Simulation summary

Within DFT (r2SCAN), IrPt3Si2 in P-4m2, No. 115 is found to have a bulk modulus of 245 GPa.
RbB4CN3 in C2/c, No. 15 was studied in hybrid DFT (HSE06), where its calculated least direct gap equals 2.21 eV and its calculated band gap with spin-orbit coupling equals 2.21 eV.
FeB3 in Pmm2, No. 25 was studied in DFT (r2SCAN), where its largest atomic moment equals 0.58 μB, its magnetisation equals 0.05 T, its size of the spin polarisation at Fermi level equals 3 % and its lead of parallel spins over the best other order equals -19 meV per magnetic atom.
CaAs2O6 in P-31m was studied in r²SCAN (on a learned potential's structures, which DFT didn't relax again where its forces were small, with any size correction from that potential's own relaxations), where its migration barrier for interstitial H along the easiest path equals 1.04 eV.
Within DFT (r2SCAN), PdCu3 in P4/nmm, No. 129 is found to have a net moment of 0.00 μB/atom.
Ni2VPb in Pmmn was studied in DFT (r2SCAN), where its energy of formation equals 0.06 eV/atom.
Within r²SCAN+rVV10, Mg7Zn8AlOF31 in Cm is found to have a volume of 11.0 Å³/atom.
Within band alignment (HSE06, as a correction to r²SCAN+rVV10), the (001) surface of WBS4 in P1 is found to have a margin for making hydrogen at pH 7 by HSE06 of 0.34 eV, a margin for making oxygen at pH 7 by HSE06 of 0.27 eV and a limiting margin for splitting neutral water by HSE06 at the most stable face of 0.27 eV.
Within DFT (r2SCAN), Sr3B8O13F4 in Cm, No. 8 is found to have a net moment of 0.00 μB/atom.
Within r²SCAN+D4, V3Se3I in P3m1, No. 156 is found to have a bulk modulus of 38 GPa.
Within DFT (r2SCAN), Cu3POSe3 in Cm, No. 8 is found to have a net moment of 0.00 μB/atom.
Be2HfN2 in P63/mmc was studied in G0W0@r²SCAN (with r²SCAN's spin-orbit coupling added), where its calculated least direct gap by G0W0 with spin-orbit coupling equals 2.42 eV and its calculated excess of the least direct gap over the band gap by G0W0 with spin-orbit coupling equals 1.02 eV.